Computed values

Within r²SCAN, double perovskite Ca2AlTaO6 is found to have a hole self-trapping energy of 0.60 eV and an energy of the self-trapped hole level above the valence band maximum of 1.72 eV.

cubic disodium tungstate was studied in r²SCAN, where its hole self-trapping energy equals 0.58 eV and its energy of the self-trapped hole level above the valence band maximum equals 1.45 eV.

Sr2HfO4 [Pbca] was studied in r²SCAN, where its hole self-trapping energy equals 0.75 eV and its energy of the self-trapped hole level above the valence band maximum equals 1.96 eV.

Within r²SCAN, Li2ZnCl4 (dilithium tetrachlorozincate) [Fd-3m, #227] is found to have a hole self-trapping energy of 0.88 eV, an energy of the self-trapped hole level above the valence band maximum of 2.71 eV and a self-trapped hole (STH) migration energy of 0.20 eV.

Within r²SCAN, calcite-type ScBO3 [R-3c] is found to have a hole self-trapping energy of 0.73 eV and an energy of the self-trapped hole level above the valence band maximum of 1.94 eV.

rutile titania was studied in r²SCAN (remark: no self-trapped carrier was found), where its hole self-trapping energy equals 0.00 eV.

glaserite-type K1.5Na0.5CrO4 was studied in r²SCAN, where its hole self-trapping energy equals 0.69 eV and its energy of the self-trapped hole level above the valence band maximum equals 1.63 eV.

Within r²SCAN, Li2CaO2 [P-3m1] is found to have a hole self-trapping energy of 0.41 eV and an energy of the self-trapped hole level above the valence band maximum of 1.64 eV.

BiPO4 (bismuth(III) phosphate) [Pbcn, #60] was studied in r²SCAN, where its hole self-trapping energy equals 0.56 eV and its energy of the self-trapped hole level above the valence band maximum equals 2.26 eV.

Cs2CdSiO4 [I-4] was studied in r²SCAN, where its hole self-trapping energy equals 0.73 eV and its energy of the self-trapped hole level above the valence band maximum equals 1.90 eV.

Within r²SCAN, Ba(BrO3)Br [Pnma, #62] is found to have a hole self-trapping energy of 1.22 eV and an energy of the self-trapped hole level above the valence band maximum of 2.75 eV.

KB3Cl3 [R-3] was studied in r²SCAN, where its hole self-trapping energy equals 1.04 eV and its energy of the self-trapped hole level above the valence band maximum equals 1.90 eV.

Within r²SCAN, glaserite K1.5Na0.5SO4 is found to have a hole self-trapping energy of 1.13 eV and an energy of the self-trapped hole level above the valence band maximum of 2.63 eV.

Cs3ScICl5 [C2/c, #15] was studied in r²SCAN+rVV10, where its hole self-trapping energy equals 0.79 eV and its energy of the self-trapped hole level above the valence band maximum equals 2.15 eV.

K2CdSiO4 [I-4, #82] was studied in r²SCAN, where its hole self-trapping energy equals 0.88 eV and its energy of the self-trapped hole level above the valence band maximum equals 2.21 eV.

AlOBr (aluminium oxybromide) [Pmmn, #59] was studied in r²SCAN+rVV10, where its hole self-trapping energy equals 0.47 eV and its energy of the self-trapped hole level above the valence band maximum equals 1.44 eV.

Li3SbO4 (lithium orthoantimonate) [P2/c, #13] was studied in r²SCAN, where its hole self-trapping energy equals 0.93 eV and its energy of the self-trapped hole level above the valence band maximum equals 2.35 eV.

Within r²SCAN, SrTaSbO6 [P312, #149] is found to have a hole self-trapping energy of 0.87 eV and an energy of the self-trapped hole level above the valence band maximum of 2.51 eV.

AlOCl (aluminium oxychloride) [Pmmn, #59] was studied in r²SCAN+rVV10, where its hole self-trapping energy equals 0.77 eV and its energy of the self-trapped hole level above the valence band maximum equals 2.43 eV.

Within r²SCAN, double perovskite Cs2LiLuCl6 is found to have a hole self-trapping energy of 0.88 eV and an energy of the self-trapped hole level above the valence band maximum of 2.75 eV.

Within r²SCAN, spinel sodium molybdate is found to have a hole self-trapping energy of 0.64 eV and an energy of the self-trapped hole level above the valence band maximum of 1.61 eV.

Ba3Sc2O5Se [P4/mmm, #123] was studied in r²SCAN, where its hole self-trapping energy equals 0.14 eV and its energy of the self-trapped hole level above the valence band maximum equals 1.07 eV.

Within r²SCAN+rVV10, C11H9O10 [P-3, #147] is found to have a hole self-trapping energy of 0.07 eV and an energy of the self-trapped hole level above the valence band maximum of 0.50 eV.

xenotime YPO4 [I41/amd] was studied in r²SCAN, where its hole self-trapping energy equals 0.53 eV and its energy of the self-trapped hole level above the valence band maximum equals 1.68 eV.